* Ba2SrMnReO8 [R3m]: PBEsol net magnetic moment 0.31 μB/atom
* AlGeTe₂ [R-3m]: optB86b-vdW calculated band gap 0.00 eV